First-principles data

| Crystal | Case | Method | Remark | C_Q(¹¹⁵In) [MHz] |
|---|---|---|---|---|
| indium zinc oxide (amorphous, 5 In per 1 Zn) | In atom (bonded to 6 O; 2.71 Å from the defect) at interstitial H (charge -1; as a hydroxyl; nearest metals In at 2.5 Å, In at 2.6 Å, In at 2.6 Å, In at 2.7 Å and In at 3.0 Å) | LAK on r2SCAN geometries | such values missed their lab check, which had only other elements; a learned potential made the glass; it may ionize in a larger cell; metals trap two of the electrons, and in HSE06 such forms are almost never as stable as charge +1; includes a lasting rearrangement of the glass | -317 |
| a-InGaZnO4 (cooling rate 270 K/ps) | In atom (bonded to 6 O at 2.07 to 2.31 Å), defect-free, quenched sample 5 | LAK on r2SCAN geometries | such values missed their lab check, which had only other elements; a learned potential made the glass; the sign means little, as η is near 1 | -161 |
| amorphous In-Ga-Zn oxide (In:Ga:Zn = 1:1:4) | In atom (bonded to 5 O; 2.66 Å from the defect) at an O vacancy holding two H (charge +2; as one H on metal and a hydroxyl; the missing O was bonded to 1 In and 3 Zn; nearest metals Zn at 1.9 Å, Zn at 2.0 Å, Zn at 2.4 Å, In at 2.6 Å and Ga at 3.1 Å) | HSE06 on r2SCAN geometries | such values missed their lab check, which had only other elements; a learned potential made the glass | 164 |
| a-InGaZnO (In:Ga:Zn = 4:2:3) | In atom (bonded to 6 O; 3.48 Å from the defect) at interstitial H (charge -1; as H on metal; nearest metals Zn at 1.8 Å, In at 1.9 Å, Zn at 3.0 Å, Zn at 3.1 Å and In at 3.2 Å) | HSE06 on r2SCAN geometries | such values missed their lab check, which had only other elements; a learned potential made the glass; usually not the lowest form at this charge | 179 |